Calculated properties

zincblende AlN with 6.25% Hf and 2.08% charge-compensating vacancies on the cation sublattice, stress-free, one quasi-random Al44Hf3N48 cell / GGA-PBEsol (remark: not checked against measurements) / ΔE vs. wurtzite (B4): 58.3 meV per formula unit
non-crystalline SiO2 with 4.1 surface OH groups per square nanometer, reaction Mo(cht)(CO)3 → Mo(cht)(CO)2* + CO (Mo(cht)(CO)3 = tricarbonyl(cycloheptatriene)molybdenum) at a full inhibitor layer of trimethoxy(propyl)silane (bound by Si(nPr)(OMe)3 + H* → SiC5H13O2* + CH4O; 2.8 per nm²), 1.45 nm² cell, gas at 10 Pa / transition-state theory on r2SCAN+rVV10 (remark: not checked against measurements; a structure isn't fully relaxed; from a constrained structure, not a true saddle; one patch of a glass that a learned potential made; the final products' energy is unknown; the slab has a lower form; with estimated vibrations) / log10 of the net rate per site in s⁻¹ at 150 °C, ignoring competing reactions: -50.9 / log10 of the net rate per site in s⁻¹ at 250 °C, ignoring competing reactions: -41.4 / log10 of the net rate per site in s⁻¹ at 350 °C, ignoring competing reactions: -35.0
B1 MgO, B-for-O substitution, charge +3, B relaxed off the site, like an interstitial beside a vacancy / GGA-PBEsol / minimum principal value of the onsite force-constant tensor Φii of the boron atom: 22.3 eV/Å² / on-site IFC of B (intermediate axis): 25.4 eV/Å² / on-site force constant of B along the stiffest direction: 25.4 eV/Å²
Ir(111) with one fcc-bound O atom per four top-layer Ir atoms (2×2 periodicity), Ga atom (bonded to 3 C, and to O of the surface) of intact adsorbed GaEt3, coverage 0.98 per nm² / r2SCAN ΔSCF on r2SCAN+rVV10 geometries (remark: not checked against measurements; at best metastable, as a reacted form is lower) / core-level Ga 2p3/2 binding-energy shift (relative to Ga bonded to 3 C in gaseous GaEt3, after adding the adsorbate-free surface's work function): -1.52 eV / initial-state part of the Ga 2p3/2 shift (relative to Ga bonded to 3 C in gaseous GaEt3, after adding the adsorbate-free surface's work function): 0.43 eV / final-state (screening) part of the Ga 2p3/2 shift (relative to Ga bonded to 3 C in gaseous GaEt3, after adding the adsorbate-free surface's work function): -1.95 eV
amorphous In-Zn mixed oxide with a molar In-to-Zn ratio of 1:1, O atom (bonded to 2 In and 2 Zn; 2.84 Å from the defect) at an O vacancy (charge +2; the missing O was bonded to 3 In and 1 Zn; nearest metals Zn at 2.1 Å, In at 2.2 Å, In at 2.5 Å, In at 2.7 Å and Zn at 3.4 Å) / LAK on r2SCAN geometries (remark: such values missed their lab check; a learned potential made the glass; the sign means little, as η is near 1) / nuclear quadrupole coupling constant C_Q of ¹⁷O: -1.54 MHz
zinc-blende ZnSe [F-43m], Na interstitial, with the pure elements as reservoirs / rev-vdW-DF2 with HSE06 band edges (remark: a lower state may be missing; not checked against measurements) / formation energy for EF in the middle of the band gap: -0.07 eV / lowest-formation-energy charge state at midgap: 1 e
Fe–Hf pair (neutral atoms, isolated), lowest electronic state found, head-on collision, by centre-of-mass energy / scalar-relativistic MP2 (remark: not checked against measurements) / apsis of the collision at 300 eV: 0.833 Å
Mo(110) (clean surface), reaction MoCl5 → MoCl4* + Cl* at a full inhibitor layer of pyridine (bound by pyridine → C5H4N* + ½ H2; 4.6 per nm²), less one molecule per cell,, 1.54 nm² cell, gas at 10 Pa / transition-state theory on r2SCAN+rVV10 (remark: not checked against measurements; an upper limit; with estimated vibrations) / log10 of the reactive uptake coefficient at 400 °C: 0.0